First-principles data

We ran DFT-r2SCAN on SnCdPb₂Te₄ (R3̄m) and found that its formation energy per atom is -0.42 eV per atom. We ran r²SCAN+D4 on Ca₂SrTeO₆ (R3̄) (remark: without LO-TO splitting) and found that its maximum zone-center phonon frequency (no LO-TO splitting) is 719 cm^-1. When Co3In2B2 (Cmmm) is calculated with PET-OMat-S (machine-learned potential), the average volume per atom is 11.9 Å3/atom. We ran OFR2 on Mn2Ge (P63/mmc) (-1% biaxial strain in the (0001) plane) and found that its average volume per atom is 12.2 Å3/atom. When Ag₂Y₃Lu (P4/mmm) is calculated with SG4, the electronic DOS in a window of about ±0.2 eV centered on the Fermi energy is 0.939 states/eV per atom. We ran Stillinger-Weber (force field) on Cd₃Hg₂S₄Se (R3m) (+1% equibiaxial strain in (0001)) and found that its E(ε) − E(0) is 1.928 meV atom⁻¹ and its avg. in-plane stress (+ = tension) is 1.188 GPa. When Ta7WN8 (P-3m1) is calculated with DFT-r2SCAN, the electronic DOS in a window of about ±0.4 eV centered on the Fermi energy is 0.293 states/eV per atom, the maximum zone-centre phonon frequency ω_max of the modelled cell is 613.9 cm^-1 and the WN–TaN mixing energy (P63mc endmembers as reference) is -7.339 meV atom⁻¹. When PbSrSO₆ (P312) is calculated with HISS+SOC, the computed lowest direct bandgap is 4.366 eV.